bare (110)-oriented tungsten surface, surface W atom (bonded to 10 W, and to O of the adsorbate; level with the adsorbate-free surface's top heavy atom; one of 6 alike) beside reacted RuO4 (split into Ru (on W) and 4 × O (on W)), adsorbed at an areal density of 0.88/nm²
functional: PBEsol ΔSCF on r2SCAN+rVV10 geometries
remark: its lab check passed, but had no case like this; other products may be lower
W 4f7/2 BE (vs. E$_{F}$, one-point calibration to experiment): 31.26 eV
W 4f7/2 BE shift from the substrate signal: -0.13 eV